Computed values

HISS predicts that a Si dangling bond (backed by three O) with added CH3 near the interface of SiO2 on Si0.75Ge0.25(110) strained to Si (4.3 angstroms inside the SiO2 (amorphous) from interface 2) (remark: one site in one model; the site was built around H, so may be tight; a lower structure may be missing; not checked against measurements) has a binding energy with respect to a gas-phase CH3 radical, positive when bound, with charge q = 0 before and after of 4.03 eV, an E_b(CH3) relative to the isolated CH3 radical, E_b > 0 if bound, E_F = E_V of Si0.75Ge0.25 of 3.25 eV, a CH3 binding energy vs. the free radical, positive when bound, E_F at Si0.75Ge0.25 mid-gap of 3.83 eV and an E_b(CH3) relative to the isolated CH3 radical, E_b > 0 if bound, E_F = E_C of Si0.75Ge0.25 of 4.03 eV.